LDA run on sinoite (disilicon dinitride oxide), neutral hydrogen interstitial, 40-atom cell finished: net spin moment of the cell = 1 μB, largest spin moment on one atom = 0.739 μB
AM05 run on Ge3N4 (I-43d), C substituting for N, 1 in 16 finished: net spin moment of the cell = 0.999 μB, largest spin moment on one atom = 0.356 μB
LDA run on WMoSTe3 (P3m1), bismuth at the molybdenum position, 1 in 4 finished: net spin moment of the cell = 0.985 μB, largest spin moment on one atom = 0.104 μB
optB86b-vdW run on B1 aluminum nitride, tin at the aluminum position, 1 in 16 (remark: doubtful: the moment doesn't fit the electron count, so bands are partly filled on this k-mesh) finished: net spin moment of the cell = 0.545 μB, largest spin moment on one atom = 0.209 μB
LDA run on GeSi2N4 (Pm), neutral nitrogen vacancy defect (site 4 of 8), 28-atom cell (remark: doubtful) finished: net spin moment of the cell = 0.458 μB, largest spin moment on one atom = 0.152 μB
PBE run on PbSi4C5 (R3m), boron at the carbon position (site 3 of 5), 1 in 15 (remark: doubtful) finished: net spin moment of the cell = 0.120 μB, largest spin moment on one atom = 0.022 μB
PBEsol run on HgZn3S4 (P-4m2), Sb substituting for Hg, under +1.2% of biaxial strain in the (001) plane (on the ordered crystal's own axes), 1 in 4 (remark: doubtful: the moment doesn't fit the electron count, so bands are partly filled on this k-mesh) finished: net spin moment of the cell = 0.773 μB, largest spin moment on one atom = 0.138 μB
PBEsol run on GeSi3O8 (P2/m), neutral Ge vacancy, 48-atom cell (remark: doubtful: the moment doesn't fit the electron count, so bands are partly filled on this k-mesh) finished: net spin moment of the cell = 2.973 μB, largest spin moment on one atom = 0.299 μB
PBE+D3 run on B3 aluminum arsenide, neutral aluminum-on-arsenic antisite defect, 32-atom cell finished: net spin moment of the cell = 1.928 μB, largest spin moment on one atom = 0.693 μB
PBEsol run on InGa2AlP4 (R3m), neutral phosphorus vacancy defect (site 2 of 8), 48-atom cell (remark: doubtful) finished: net spin moment of the cell = 0.499 μB, largest spin moment on one atom = 0.034 μB
PW91 run on CsTlSnF6 (P3m1), neutral fluorine vacancy defect (1-fold site), 27-atom cell finished: net spin moment of the cell = 1 μB, largest spin moment on one atom = 0.466 μB
vdW-DF-cx run on CdI2-type MgBr2 (P-3m1), Te substituting for Br, under -0.5% of biaxial strain in the (0001) plane, 1 in 18 finished: net spin moment of the cell = 1 μB, largest spin moment on one atom = 0.659 μB
PBEsol run on trigonal lithium niobate, hafnium at the niobium position, 1 in 8 (remark: doubtful) finished: net spin moment of the cell = 0.999 μB
revPBE run on Bi3SbSe3Te3, arsenic at the selenium position (next to 3 Bi) in a sheet, 1 in 6 (remark: doubtful: the moment doesn't fit the electron count, so bands are partly filled on this k-mesh) finished: net spin moment of the cell = 0.778 μB, largest spin moment on one atom = 0.086 μB
PBE run on Ga2AlN3 (P63mc), neutral gallium vacancy defect (site 2 of 2), 36-atom cell finished: net spin moment of the cell = 3 μB, largest spin moment on one atom = 0.503 μB
PW91 run on alpha-quartz SiO2 (P3221), B substituting for Si, 16.7% B finished: net spin moment of the cell = 1 μB, largest spin moment on one atom = 0.164 μB
PBEsol run on Sb2STe2, neutral antimony vacancy defect (3-fold site) in a sheet, 35-atom cell (remark: doubtful) finished: net spin moment of the cell = 0.000 μB, largest spin moment on one atom = 0.000 μB
PBE run on rock-salt lead selenide, neutral lead vacancy defect, 32-atom cell finished: net spin moment of the cell = 0.003 μB, largest spin moment on one atom = 0.000 μB
AM05 run on yttrium orthoaluminate (Imma), titanium at the yttrium position, 1 in 8 finished: net spin moment of the cell = 1 μB, largest spin moment on one atom = 0.934 μB
PBEsol+D3(BJ) run on LiPSe2 (Cc), neutral phosphorus vacancy defect, under +2.4% of biaxial strain in the (100) plane (on the ordered crystal's own axes), 32-atom cell (remark: doubtful) finished: net spin moment of the cell = 0.333 μB, largest spin moment on one atom = 0.090 μB
PW91 run on In3P2As (P3m1), neutral arsenic vacancy defect, 24-atom cell (remark: doubtful: the moment doesn't fit the electron count, so bands are partly filled on this k-mesh) finished: net spin moment of the cell = 0.530 μB, largest spin moment on one atom = 0.101 μB
PBE run on Sn2GeSi3N8 (Pm), neutral hydrogen interstitial, 28-atom cell finished: net spin moment of the cell = 0.958 μB, largest spin moment on one atom = 0.136 μB
vdW-DF-cx run on InTe (P63/mmc), Cd substituting for In, under -1.2% of biaxial strain in the (0001) plane, 1 in 16 (remark: doubtful: the moment doesn't fit the electron count, so bands are partly filled on this k-mesh) finished: net spin moment of the cell = 0.556 μB, largest spin moment on one atom = 0.022 μB
PBE run on Li2TaNbO6 (R3), molybdenum at the tantalum position, 1 in 4 finished: net spin moment of the cell = 0.998 μB, largest spin moment on one atom = 0.637 μB
AM05 run on Sc3Ga2AlN6 (Cm), sulfur at the nitrogen position (site 4 of 6), 1 in 18 (remark: doubtful: the moment doesn't fit the electron count, so bands are partly filled on this k-mesh) finished: net spin moment of the cell = 0.630 μB, largest spin moment on one atom = 0.103 μB
PBEsol+D3 run on GaAlP2 (R3m), neutral P vacancy (next to 1 Al and 3 Ga), 32-atom cell (remark: doubtful) finished: net spin moment of the cell = 0.104 μB, largest spin moment on one atom = 0.007 μB
HSEsol run on wurtzite indium nitride, cadmium at the indium position, 1 in 18 (remark: doubtful) finished: net spin moment of the cell = 3 μB
r2SCAN+D3(BJ)-ATM run on GaSc3O6 (R-3), neutral scandium vacancy defect (site 1 of 2), 40-atom cell finished: net spin moment of the cell = 3 μB, largest spin moment on one atom = 0.314 μB
PBE run on Sc2InGaO6 (R3), neutral Sc vacancy (site 1 of 2), 40-atom cell finished: net spin moment of the cell = 2.998 μB, largest spin moment on one atom = 0.432 μB
PBEsol run on NaScO2 (R-3m), Cd substituting for Na, under +4.5% of biaxial strain in the (0001) plane, 1 in 7 (remark: doubtful) finished: net spin moment of the cell = 0.484 μB, largest spin moment on one atom = 0.129 μB
vdW-DF-cx run on Al3NO3 (R-3m), neutral nitrogen vacancy defect, 56-atom cell finished: net spin moment of the cell = 1 μB, largest spin moment on one atom = 0.357 μB
LDA run on B3 aluminum phosphide, neutral aluminum vacancy defect, 32-atom cell (remark: doubtful: the moment doesn't fit the electron count, so bands are partly filled on this k-mesh) finished: net spin moment of the cell = 1.889 μB, largest spin moment on one atom = 0.370 μB